c-Si, nearest-neighbor Au(Si)–H(i) pair, charge +1, spin 1/2, about C1 symmetry, nucleus: Si with 3 Si at 2.32 to 2.39 Å and 1 Au at 2.36 Å, 4.01 Å from the atom with the most spin | r²SCAN on HSE06 geometries (remark: the isotropic part lacks core polarization) | ²⁹Si a_iso -9.11 MHz | axial spin-dipolar term b of the ²⁹Si A-tensor (A∥ = a_iso + 2b) -6.42 MHz